Calculated properties

HSE06 predicts that CaY2S4 (Pnma) has a volume of 23.7 Å³ per atom.
r2SCAN+D4 predicts that W3Te2S4 (Cm) has a density of 8.30 g/cm³ and an energy above competing phases of 50 meV/atom.